| Formula | Space group | Case | Theory | Remark | Result |
|---|---|---|---|---|---|
| non-crystalline In–Ga–Zn oxide with [In]:[Ga]:[Zn] = 2:3:1 | - | O atom (of a hydroxyl; neighbours Ga at 2.00 Å (which has 5 O), In at 2.14 Å (6 O); H at 1.022 Å; 1.02 Å from the defect) at interstitial H (charge -1; as a hydroxyl; nearest metals In at 2.3 Å, Ga at 2.5 Å, Ga at 2.6 Å, Ga at 2.7 Å and Zn at 3.0 Å) | HSE06 on r²SCAN geometries | such values missed their lab check; a learned potential made the glass; metals trap two of the electrons, and in HSE06 such forms are almost never as stable as charge +1; includes a lasting rearrangement of the glass | quadrupole coupling C_Q of ¹⁷O 5.38 MHz; field-gradient asymmetry η 0.19 |
| 2×1-reconstructed Ge(100) with OH and H sharing each dimer and no alternation of the OH side along the row | - | reaction O-H* + AlMe2(OiPr) → O-AlMe(OiPr)* + CH4 (first ligand exchange), surface supercell of 1.28 nm² | transition-state theory on ωB97M-V//r²SCAN+rVV10 with a CCSD(T) cluster correction | r2SCAN+rVV10 missed its lab check on barriers | log10 of the rate constant of crossing the barrier in s⁻¹ (from the adsorbed state, 100 °C) -0.7; log10 of the rate constant of crossing the barrier in s⁻¹ (from the adsorbed state, 200 °C) 2.3; log10 of the rate constant of crossing the barrier in s⁻¹ (from the adsorbed state, 300 °C) 4.2; log10 of the rate constant of crossing the barrier in s⁻¹ (from the adsorbed state, 400 °C) 5.6 |
| hexagonal lanthanum(III) oxide | P-3m1, #164 | H–Si defect pair (H_{i}–Si_{La}), charge +1, spin 1/2, about C1 symmetry, nucleus: Si with 4 O at 1.64 to 1.67 Å, part of the defect, 4.07 Å from the atom with the most spin | r²SCAN on HSE06 geometries | this charge is never the stable one; probably depends on the cell's size; the isotropic part lacks core polarization | isotropic ²⁹Si hyperfine coupling a -12.3 MHz; axial ²⁹Si hyperfine coupling b (A∥ = a + 2b) -0.29 MHz |
| MgF2 surface with (110) orientation | - | reaction Mg* + 2 F* + 2 C2H6(g) → Mg vacancy + Mg(C2H5)2(g) + 2 HF(g) at a top Mg atom (originally bonded to 5 F), cell area 1.58 nm² | ωB97M-V//r²SCAN+rVV10 | r2SCAN+rVV10 missed its lab check on which materials etch | overall reaction energy per atom removed 10.43 eV |
| intermediate of HO2⁻-mediated oxidation of the Si–Si bond of SiH(SiH3)2–SiH3, a cluster model of silicon, in water | - | 6 further explicit waters, etchant at 1 mol/L, multistep oxidation; at this point: with the bond whole | ωB97M-V/SMD//B3LYP-D4 | - | Si-Si Wiberg bond order (bond to the leaving group) 0.94; intrinsic atomic orbital charge on the central Si -0.03 e; intrinsic atomic orbital charge on the leaving Si 0.54 e |
| pristine (100) face of TiC | - | ordered monolayer of the carboxylic acid C7H6O2 (R-COOH → RCOO* + ½ H2, R = phenyl), molecular coverage 4.29 nm⁻², 2 per periodic cell | rev-vdW-DF2 | this kind of calculation missed its lab check; such tilts were far too large | mean tilt of the tails from the surface normal 6 degrees |
| charge-compensated Tm-doped tetragonal Hf0.5Zr0.5O2 (P42/nmc) with Tm on 18.8% of cation sites and vacancies on 4.69% of O sites | - | fully relaxed Hf13Zr13Tm6O61 supercell, one special quasi-random structure | HSE06 on r²SCAN+rVV10 geometries | not checked against measurements; nearer to cubic than to tetragonal; 4f levels left out | calculated band gap (counting any defect levels) 5.57 eV |
| amorphous In-Ga-Zn oxide (In:Ga:Zn = 1:2:1) | - | Zn atom (bonded to 4 O at 1.93 to 2.04 Å) (the higher in coupling of 2 such), defect-free, quenched sample 5 | LAK on r²SCAN geometries | such values missed their lab check; a learned potential made the glass | quadrupole coupling C_Q of ⁶⁷Zn 13.7 MHz |
| amorphous In-Ga oxide (In:Ga = 1:5) | - | In atom (bonded to 6 O; 2.95 Å from the defect) at interstitial H (charge +1; as a hydroxyl; nearest metals Ga at 2.3 Å, Ga at 2.5 Å, Ga at 2.7 Å, In at 2.9 Å and In at 3.1 Å) | r²SCAN | not checked against measurements; a learned potential made the glass; without the cell's charged background, about 0.2 eV higher per unit of positive charge; with the core hole its sign may differ | initial-state In 1s binding-energy shift (relative to its element's mean in the defect-free film) -0.43 eV; initial-state In 1s binding-energy shift (relative to the same atom without the defect) 0.30 eV |
| gas-phase ion-pair formation e⁻ + La(NEtMe)2(OH) → La(NEtMe)2⁺ (rearranged) + OH⁻ + e⁻ | - | - | ωB97M-V//ωB97X-D3(BJ) | not checked against measurements | thermochemical threshold energy at 0 K 7.99 eV |
| hydroxylated α-Al2O3(0001), with 15.3 bridging OH per nm² | - | band of the Ti-O stretch of O bonded to two Al and Ti (mixed with the Al-O stretch of O bonded to two Al and Ti; one mode per cell) at the reacting site after the step O-SiMe3* + TiCl4 → O-TiCl3* + SiMe3Cl (earlier: SiMe3(NMe2) binds at O-H and loses NMe2 as HNMe2), 1.4 nm² cell | rev-vdW-DF2 | the product may have lower forms | mean length of the stretching bonds 1.830 Å |
| R3m InGaZnO4 with 11.1% of the In atoms replaced by Sc (1.4×10²¹ cm⁻³) | - | crystalline, Ga and Zn in distinct layers, ordered neutral dopants, lattice constants fixed at pristine r2SCAN values, SOC neglected | r²SCAN | not checked against measurements | shift of the valence band edge on doping (aligned at the host's cores) 0.001 eV; spectral weight kept by the valence band edge 99 %; share of the valence band edge on Sc 0.1 %; shift of the conduction band edge on doping (aligned at the host's cores) 0.128 eV; spectral weight kept by the conduction band edge 97 %; share of the conduction band edge on Sc 0.8 % |
| gaseous ScCl2(NEtMe) | - | name: dichloro(ethylmethylamido)scandium | G0W0@ωB97X-D3(BJ)//ωB97X-D3(BJ) | not checked against measurements | binding energy of occupied level 7 (counted from the highest, with levels of like energy grouped) 12.5 eV; binding energy of occupied level 8 (counted from the highest, with levels of like energy grouped) 12.9 eV; binding energy of occupied level 9 (counted from the highest, with levels of like energy grouped) 13.5 eV; binding energy of occupied level 10 (counted from the highest, with levels of like energy grouped) 14.3 eV; binding energy of occupied level 11 (counted from the highest, with levels of like energy grouped) 14.4 eV; binding energy of occupied level 12 (counted from the highest, with levels of like energy grouped) 15.2 eV |
| non-crystalline In–Ga–Zn oxide with [In]:[Ga]:[Zn] = 10:1:1 | - | O atom (neighbours In at 2.13 Å (which has 6 O), In at 2.16 Å (6 O), In at 2.28 Å (6 O), In at 2.30 Å (6 O)), quenched sample no. 6, free of defects, convolved with a 1 eV broadening function, energies calibrated on the observed peak of ZnO | r²SCAN with a full core hole | such values missed their lab check; a learned potential made the glass | onset of the O K-edge absorption (where the cross-section reaches 0.25 Mb) 531.44 eV; centroid of the O K-edge absorption (over 528 to 548 eV) 538.09 eV; peak energy of the O K-edge absorption (1st of 3 peaks) 533.2 eV; peak energy of the O K-edge absorption (2nd of 3 peaks) 537.9 eV; peak energy of the O K-edge absorption (3rd of 3 peaks) 539.8 eV |
| monoclinic zirconium oxide | - | Y–Mg defect pair (Y_{Zr}–Mg_{Zr}), charge 0, spin 1/2, about C1 symmetry, nucleus: Zr with 7 O at 2.11 to 2.28 Å, 3.12 Å from the atom with the most spin | r²SCAN on HSE06 geometries | the isotropic part lacks core polarization; in a test radical the isotropic part was over 25% off the all-electron value | axial ⁹¹Zr hyperfine coupling b (A∥ = a + 2b) -0.44 MHz |
| thermal ALD recipe for Mo on Mo(111) that pulses MoCp(CO)2(NO), O2 and H2 in that order | - | doses: 10 Pa for 2 s then 100 Pa for 10 s then 100 Pa for 10 s, with 5 s purges | a mean-field microkinetic model on optB88-vdW//rev-vdW-DF2 (worse than guessing on published processes) | this model missed its lab check; the precursor already loosens a ligand as it lands; the model has no sink for the precursor's carbon, so any that stays limits growth; saturation is unsure, as dense layers rebuild the surface; self-limited growth, with solid MoO2 favoured | net Mo growth per cycle (300 °C) 5.5 atoms/nm² |